First-principles data

CsFe2GeI8 (space group P1)
functional: r2SCAN+U+rVV10
EFG tensor eigenvalue Vzz for Cs: -5.36 ×10²¹ V/m²
electric field gradient asymmetry η at the cesium nucleus: 0.78
absolute value of the nuclear quadrupole coupling constant of cesium: 0.444 MHz
Cs NQR frequency ν_NQR (highest line): 0.089 MHz
EFG tensor eigenvalue Vzz for Ge: -1.67 ×10²¹ V/m²
electric field gradient asymmetry η at the germanium nucleus: 0.93